Ba2MgIn3Al4 (space group P-4m2) by r2SCAN → heat of formation -0.3 eV/atom
Ta₅Au (space group Cmmm) by r2SCAN → heat of formation 0.0 eV/atom
GdIrBN (space group P4/nmm) by r2SCAN → heat of formation -1.3 eV/atom
NaBiPo₂ (space group R-3m) by r2SCAN+rVV10 → heat of formation -0.5 eV/atom
CH₃NdO₇S (space group P4₁) by r2SCAN+rVV10 → heat of formation -1.8 eV/atom
LaCu₂AlSi (space group P4/nmm) by r2SCAN → heat of formation -0.6 eV/atom
Ca2MgO3 (space group Immm) by r2SCAN → heat of formation -3.0 eV/atom
Ba₇SbSe₅ (space group Cmcm) by r2SCAN+rVV10 → heat of formation -2.1 eV/atom
Rb2CaCeO4 (space group P2/m) by r2SCAN → heat of formation -2.7 eV/atom
Sc₂MnFeSi₂C (space group Cm) by r2SCAN → heat of formation -0.6 eV/atom
Ti₆NiZn₅ (space group Immm) by r2SCAN → heat of formation -0.2 eV/atom
Ba₂CoInO₅ (space group P2₁) by r2SCAN+U → heat of formation -2.2 eV/atom
RbGeBr₃ (space group Pna2₁) by r2SCAN+rVV10 → heat of formation -1.2 eV/atom
Mg₃Rh₅B₂ (space group P4/mbm) by r2SCAN → heat of formation -0.6 eV/atom
LiCuScF₆ (space group P4₂nm) by r2SCAN+U → heat of formation -3.2 eV/atom
Mg2RhB6 (space group Pbam) by r2SCAN → heat of formation -0.3 eV/atom
MgFeGa₄O₈ (space group Cm) by r2SCAN+U → heat of formation -2.2 eV/atom
NbRh₆Pt₂ (space group C2/m) by r2SCAN → heat of formation -0.3 eV/atom
La5Pd2Au (space group I4/mcm) by r2SCAN → heat of formation -0.6 eV/atom
Cs₂AgPuI₆ (space group C2/m) by r2SCAN+U → heat of formation -1.4 eV/atom
Remeika phase Nd₃Rh₄Sn₁₃ by r2SCAN → heat of formation -0.6 eV/atom
NbVO₄ (space group C2) by r2SCAN+U → heat of formation -2.8 eV/atom
Na₂FeO₄ (space group Cmcm) by r2SCAN+U → heat of formation -1.3 eV/atom [experiment: Na2FeO4 (phase not stated): formation enthalpy -251 kcal/mol]
K₂Te₂O₇ (space group Imma) by r2SCAN → heat of formation -1.4 eV/atom